Ca9In2O12 in P1 was studied in r2SCAN, where its calculated min. direct gap equals 3.62 eV.
hexagonal titanium beryllium silicide (TiBeSi) in P6_3/mmc, hexagonal was studied in r2SCAN, where its magnetic moment equals 0.00 μ_B/atom.